Simulation summary

We ran optB88-vdW on Ni₂InBi(100) [Pmn2₁] (film thickness 4.0 Å) and found that its density of electronic states g(E) within roughly 0.2 eV on either side of the Fermi level is 0.845 states/eV per atom. We ran PBEsol+D3(BJ) on a 2D form of aluminium monoselenide [C2/m] (1 layer thick) and found that its electron affinity is 3.40 eV. We ran GGA-PBEsol on In₃GaSbP₃ [Amm2] and found that its formation energy is -0.17 eV per atom. We ran GGA-PBEsol on indium monobismuthide(001) [P4/nmm] (film thickness 14.6 Å) (remark: doubtful) and found that its density of electronic states g(E) within roughly 0.2 eV on either side of the Fermi level is 0.327 states/eV per atom. We ran PET-OMat-S (machine-learned potential) on a neutral Te vacancy (next to 3 Ge and 3 Sb) in a sheet of GeSb2SeTe3 (28-atom cell, from the pure elements) and found that its formation enthalpy is 1.20 eV. We ran GGA-PBEsol on Sb on the Ge site (Sb_{Ge}) (next to 4 Ge) in Ge₃Si [R3m] (on 1 of 21 sublattice sites) and found that its unit cell dimension a is 3.992 Å, its unit cell dimension c is 19.64 Å, its avg. dopant–NN distance (4 neighbors) is 2.633 Å and its volume change per atom is 1.830 %. When Cu₃Sn(0001) [P6₃/mmc] (film thickness 8.5 Å) is calculated with r²SCAN, the average nearest-neighbor distance is 2.602 Å, the distance between the top and bottom atomic planes of the slab is 6.760 Å and the shortest interatomic distance is 2.549 Å. We ran LDA on a sheet of 2H-WSSe [P63mc] (2 layers) (remark: doubtful) and found that its ionization potential (IP) is 4.60 eV. We ran GGA-PBEsol on Ga on the Sn site (Ga_{Sn}) in a sheet of ZrSnS₄ (16.7% Ga substitution) and found that its work function Φ is 6.69 eV. When Pb4TeS3 [Pm-3m] is calculated with GGA-PBE, the volume is 29.5 Å³ per atom. We ran GGA-PBE on GaBBi₂ [P3m1] and found that its unit cell dimension a is 4.182 Å and its unit cell dimension c is 7.088 Å. When MgAg5Cd4 [P4/mmm] is calculated with GGA-PBEsol, the density of electronic states g(E) within roughly 0.4 eV on either side of the Fermi level is 0.251 states/eV per atom. When YNi₂Si₂(100) [I4/mmm] (film thickness 4.0 Å) is calculated with r²SCAN, the work function Φ is 4.33 eV. When the (10-10) surface of GeS2 [P3221] (11.5 Å film) is calculated with LDA, the electron affinity is 4.52 eV. We ran GGA-PBE on AlBN₂(112̄0) [P3m1] (film thickness 7.1 Å) and found that its electron affinity is 2.53 eV. We ran PBE+D3(BJ) on a sheet of TiVSe2Te2 [Pm] (2 layers) and found that its total magnetic moment per atom is 0.22 μB/atom.